## CuGa5Te8 in C2, monoclinic, neutral vacancy on the Ga sublattice (VGa) (site 3 of 4), 42-atom cell, from the pure elements
r2SCAN meta-GGA results
remark: doubtful
defect formation energy: 2.1 eV

## NiTeO2 in P1, neutral Ni vacancy (site 4 of 4), 32-atom cell, from the pure elements
r2SCAN meta-GGA results
remark: doubtful: it includes the strain energy of another functional's geometry
defect formation energy: 1.0 eV

## InAlS2 in Pnma, orthorhombic, neutral Al antisite on the In site (AlIn), 32-atom cell, from the pure elements
MS-PBEl results
remark: doubtful: it includes the strain energy of another functional's geometry
defect formation energy: 0.7 eV

## Sr2CaAu2 in P4/mbm, tetragonal, neutral vacancy on the Sr sublattice (VSr), 40-atom cell, from the pure elements
r2SCAN meta-GGA results
defect formation energy: 1.9 eV

## BaPdP in P2_13, cubic, neutral interstitial P (P_{i}), 24-atom cell, from the pure elements
HSE06 hybrid DFT results
remark: doubtful: it includes the strain energy of another functional's geometry
defect formation energy: 1.4 eV

## PdZrF6 in R-3, rhombohedral, neutral interstitial Pd (Pd_{i}), 32-atom cell, from the pure elements
DFT (PBEsol) results
defect formation energy: 1.5 eV

## MgAu2ZnAl in P3m1, trigonal, neutral Al antisite on the Mg site (AlMg), 30-atom cell, from the pure elements
PET-OMAD-S (machine-learned potential) results
defect formation energy: 0.3 eV

## Ni in R-3m, rhombohedral, neutral H interstitial defect (H_{i}), 27-atom cell, from the pure elements
HSE06 hybrid DFT results
remark: doubtful: it includes the strain energy of another functional's geometry
defect formation energy: -0.4 eV